DFT results

## CsLiMoO4 (F-43m), (110) surface
r2SCAN+rVV10 results
IP: 6.9 eV

## BiSc(BO3)2 (R-3), (10-14) surface
r2SCAN results
IP: 6.5 eV

## ZnWO₄ (P4̄3m, cubic), (110) facet
r2SCAN results
IP: 8.7 eV

## BaGe₂O₅ (Cmce, orthorhombic), (001) facet
r2SCAN results
IP: 5.0 eV

## InAl2P3 (Cmc21), (110) surface
r2SCAN results
IP: 5.8 eV

## Tl₃TaS₄ (I4̄3m, cubic), (110) facet
r2SCAN results
IP: 5.7 eV

## MnHfO₃ (R3c, rhombohedral), (112̄0) facet
r2SCAN+U results
IP: 5.7 eV

## Ba8Hf3Ta4O24 (P-3m1), (0001) surface
r2SCAN results
IP: 5.0 eV

## LuAgS₂ (R3̄m, rhombohedral), (0001) facet
r2SCAN results
IP: 4.8 eV

## NaY₂Rh₂O₇ (Cmc2₁, orthorhombic), (100) facet
r2SCAN+rVV10 results
IP: 3.5 eV

## Na₃TaS₄ (P4̄2₁c, tetragonal), (101) facet
r2SCAN results
IP: 5.0 eV

## Be₂AlSbTe₂ (Pmmm, orthorhombic), (011) facet
r2SCAN+rVV10 results
IP: 5.0 eV

## Sn3BN3 (P63/m), (10-10) surface
r2SCAN results
IP: 4.2 eV

## K₄Cu₂Te₂S (C2/c, monoclinic), (111̄) facet
r2SCAN results
IP: 3.5 eV

## Ga₂BAs₃ (P4₂/mnm, tetragonal), (100) facet
r2SCAN results
IP: 5.2 eV

## CaInPTe (P6₃mc, hexagonal), (101̄0) facet
r2SCAN+rVV10 results
IP: 4.7 eV

## Ba₆Ca₂ZnSe₃O₁₈ (P3̄m1, trigonal), (0001) facet
r2SCAN results
IP: 4.5 eV

## Sc₃AsS₃ (I4₁32, cubic), (100) facet
r2SCAN results
IP: 5.1 eV

## normal spinel Mg2SnO4 (Fd-3m), (110) surface
r2SCAN results
IP: 5.9 eV

## Sr₂Zr₃O₈ (C2/m, monoclinic), (100) facet
r2SCAN results
IP: 3.8 eV

## ordered Mg₀.₇₅Zn₀.₂₅O (I4/mmm, tetragonal), (100) facet
r2SCAN results
IP: 4.8 eV

## monoclinic AlNbO4 (C2/m), (001) surface
r2SCAN results
IP: 7.2 eV

## Cs₂AuF (Pnma, orthorhombic), (001) facet
r2SCAN+rVV10 results
IP: 4.2 eV

## Li2MnHfO4 (P4122), (110) surface
r2SCAN+U results
IP: 4.2 eV